Simulation summary

* Ru(cyclo[CH2CHCHCHCHCH])(CO)3 adsorbed on Ru(0001) precovered with 7.5 CO per nm², 1.59 nm² cell: rev-vdW-DF2 minimum Ru(ads)-Ru(surf) bond distance 2.70 Å, minimum adsorbate–surface C–Ru distance 2.02 Å, minimum adsorbate–surface O–Ru distance 2.21 Å, maximum Ru–C bond distance in the adsorbate 2.37 Å, largest C-C bond length inside the adsorbate 1.51 Å, maximum C–O bond distance in the adsorbate 1.25 Å